We ran PBEsol on ordered Ga0.25Al0.75Sb (P-43m, #215) (remark: doubtful) and found that its static permittivity is 15.0.
We ran PBEsol on SrZrIrAl (F-43m) (remark: doubtful) and found that its static permittivity is 49.7.
We ran PBEsol on trirutile lithium hexafluorotitanate (at 9 GPa) and found that its static permittivity is 7.2.
We ran PBEsol on ordered TiSi0.5Ge0.5O4 (I-4m2, #119) and found that its static permittivity is 29.0.
When hafnium orthosilicate (Cmmm, #65) (on the lattice of TiSiO4) is calculated with PBEsol, the static permittivity is 16.6. In the lab, unstrained HfSiO4 (amorphous) shows a static permittivity of 15.
When barium zirconium palladium oxide (Ba2ZrPdO6) (Fm-3m, #225) is calculated with PBEsol (remark: doubtful), the static permittivity is 23.7.
When calcium cadmium arsenide (CaCdAs) (C2/m, #12) is calculated with PBEsol, the static permittivity is 19.7.
We ran PBEsol on cesium tellurate (I4/mmm, #139) and found that its static permittivity is 19.8.